1. MoWSe3Te (space group P3m1), biaxial ε_∥ = -0.8%, (0001) plane: rev-vdW-DF2 perpendicular strain ε_⊥ along the (0001) normal 0.390 %
2. GeSSe (space group P3m1), biaxial ε_∥ = -1.6%, (0001) plane: PBE+D3(BJ) perpendicular strain ε_⊥ along the (0001) normal 1.477 %
3. TaMoS4 (space group P-6m2), +3% biaxial strain in the (0001) plane: PBE+D3(BJ) perpendicular strain ε_⊥ along the (0001) normal -0.677 %
4. Al2Mo3Nb3 (space group R32), biaxial ε_∥ = -1%, (0001) plane: DFT-PBEsol perpendicular strain ε_⊥ along the (0001) normal 0.956 %
5. ScInYN3 (space group P-3m1), -0.75% biaxial strain in the (0001) plane: DFT-PBE perpendicular strain ε_⊥ along the (0001) normal 0.375 %
6. SnSiGe2 (space group R3m), biaxial ε_∥ = -1%, (0001) plane: DFT-PBEsol perpendicular strain ε_⊥ along the (0001) normal 0.460 %
7. In3Au2Sb (space group R3m), biaxial ε_∥ = +2%, (0001) plane: DFT-PBEsol perpendicular strain ε_⊥ along the (0001) normal -2.531 %
8. WSTe (space group P-6m2), biaxial ε_∥ = -1.2%, (0001) plane: PBE+D3(BJ) perpendicular strain ε_⊥ along the (0001) normal 0.461 %
9. GaBPAs (space group P3m1), biaxial ε_∥ = -2.4%, (0001) plane: DFT (r2SCAN) perpendicular strain ε_⊥ along the (0001) normal 0.710 %
10. BiSbSe3 (space group R3m), +0.5% biaxial strain in the (0001) plane: PBE+D3(BJ) perpendicular strain ε_⊥ along the (0001) normal -0.535 %
11. W3NbS8 (space group P-6m2), biaxial ε_∥ = -2.4%, (0001) plane: PBE+D3(BJ) perpendicular strain ε_⊥ along the (0001) normal 0.712 %
12. RhLi (space group P-6m2), biaxial ε_∥ = -2%, (0001) plane: DFT-PBEsol perpendicular strain ε_⊥ along the (0001) normal 0.552 %
13. ScIn3O6 (space group R3), biaxial ε_∥ = -1%, (0001) plane: DFT-PBE perpendicular strain ε_⊥ along the (0001) normal 1.004 %
14. Cd2AsCl (space group P3m1), -1.2% biaxial strain in the (0001) plane: DFT-PBE perpendicular strain ε_⊥ along the (0001) normal 1.263 %
15. SnHf3S8 (space group P-3m1), biaxial ε_∥ = +2%, (0001) plane: PBE+D3(BJ) perpendicular strain ε_⊥ along the (0001) normal -0.980 %
16. W4TaC5 (space group P-6m2), biaxial ε_∥ = +3%, (0001) plane: DFT-PBEsol perpendicular strain ε_⊥ along the (0001) normal -1.029 %